r²SCAN+rVV10 gives a freestanding (011)-oriented HfO2 thin film 8 cation layers thick, cut from the ferroelectric orthorhombic Pca2_1 phase (bulk P along [001], H2O surface density of 3 per 37 Å² on each of the two faces) (remark: not checked against measurements; sensitive to the arrangement of H; the k-mesh can miss a band edge) an ionisation energy (polarization's positive face) of 4.46 eV, an ionisation energy (polarization's negative face) of 6.97 eV, an electron affinity (polarization's positive face) of 1.36 eV, an electron affinity (polarization's negative face) of 3.87 eV and a computed band gap (counting any surface states) of 3.10 eV.

one-shot HSE06 on r²SCAN+rVV10 orbitals and geometries predicts that an m-ZrO2 (010) slab in vacuum (P21/c, 6 cation layers) (uncovered surfaces) (remark: this method missed its lab check; the k-mesh can miss a band edge) has an ionisation energy (from the bulk band edge, mean of both faces) of 8.81 eV.

one-shot HSE06 on r²SCAN+rVV10 orbitals and geometries gives an m-Hf0.5Zr0.5O2 (110) slab in vacuum (P21/c, 8 cation layers) (ordering: alternating Hf/Zr planes, surface substitution: O → 2 F, substitutions per face per cell: 3, cell area: 38 Å²) (remark: not checked against measurements; the k-mesh can miss a band edge) an ionisation energy (face with the higher vacuum level) of 10.70 eV, an ionisation energy (face with the lower vacuum level) of 10.53 eV, an electron affinity (face with the higher vacuum level) of 4.97 eV, an electron affinity (face with the lower vacuum level) of 4.79 eV and a computed band gap (counting any surface states) of 5.73 eV.

HSE06 on r²SCAN+rVV10 geometries gives a free-standing (100) film of 6 cation layers cut from brookite (Pbca) TiO2 (indexed on a 9.2 × 5.4 × 5.1 Å cell, with 1 HCl taken up on each face per 28 Å² cell) (remark: not checked against measurements; sensitive to the arrangement of H; the k-mesh can miss a band edge) an ionisation energy (mean of both faces) of 9.16 eV, an electron affinity (mean of both faces) of 5.42 eV and a computed band gap (counting any surface states) of 3.73 eV.

one-shot HSE06 on r²SCAN+rVV10 orbitals and geometries gives a free-standing (100) film of 6 cation layers cut from body-centred tetragonal (P42/mnm) GaN (2 H2O adsorbed per side per 35 Å², (2×1) surface unit cell, indices of the 5.5 × 5.5 × 3.2 Å bulk cell) (remark: this method missed its lab check; sensitive to the arrangement of H; the k-mesh can miss a band edge) an ionisation energy (from the bulk band edge, mean of both faces) of 5.17 eV.

one-shot HSE06 on r²SCAN+rVV10 orbitals and geometries gives a freestanding (100)-oriented cubic fluorite CeO2 (Fm-3m) film 6 cation layers thick (with 1 adsorbed NH3 per face in a 29 Å² surface unit cell) (remark: this method missed its lab check; sensitive to the arrangement of H; the k-mesh can miss a band edge) an ionisation energy (from the bulk band edge, mean of both faces) of 6.94 eV.

r²SCAN+rVV10 gives a free-standing (0001) film of 8 cation layers cut from α (corundum, R-3c) Al2O3 (indexed on a 4.8 × 4.8 × 13.0 Å cell, at +2% biaxial strain, bare) (remark: the same calculation in HSE06 missed its lab check; the k-mesh can miss a band edge) an ionisation energy (from the bulk band edge, mean of both faces) of 6.94 eV.